DFT results

- Co2B [I4/mcm], (111) surface: r²SCAN work function 4.7 eV